DFT results

| Compound | Symmetry | Case | Functional | Magnetic moment per atom [μ_B/atom] |
|---|---|---|---|---|
| Ag3Co3MnO8 | R-3m | - | r2SCAN meta-GGA | 0.20 |
| Co6TiSiGe5 | P6mm, No. 183 | external pressure of 5 GPa | DFT (PBEsol) | 0.03 |